We ran r²SCAN on Mo6CdB6 (I-4m2) and found that its magnetic moment per atom is 0.00 Bohr magnetons per atom.
When tetragonal Sr₂Ca₂Be₃(SO₄)F₁₂ (P4̄m2) is calculated with r2SCAN+rVV10, the V/N is 12.8 Å^3/atom.
We ran r²SCAN on RhBe (Pm-3m) and found that its D_calc is 8.80 g cm⁻³, its decomposition energy (negative if stable) is -70 meV/atom, its cohesive energy Ec is 5.25 eV per atom and its total density of states (TDOS) at EF is 0.62 per eV per atom. Measurements on it find a density of 9.036 g/cm³ (X-ray density).
We ran r²SCAN on rhombohedral PtSnGe (R3̄m) and found that its V/N is 21.0 Å^3/atom.
We ran r²SCAN on the (1 1 1) face of monoclinic Y₂PdGa (P2₁/m) and found that its surface energy is 1.13 J/m².
When La3Ge2C12 (P-3m1) (no spin) is calculated with r2SCAN+D4, the D_calc is 4.73 g cm⁻³ and the total density of states (TDOS) at EF is 0.263 per eV per atom.
When YThRu2 (Amm2) is calculated with r²SCAN, the D_calc is 10.03 g cm⁻³, the decomposition energy (negative if stable) is 147 meV/atom, the cohesive energy Ec is 5.97 eV per atom and the total density of states (TDOS) at EF is 1.00 per eV per atom.
We ran the study of doping limits (r2SCAN, against HSE06's band edges) on antifluorite beryllium carbide and found that its p-type doping limit above the VBM is -0.74 eV and its n-type Fermi-level limit below EC is 0.36 eV.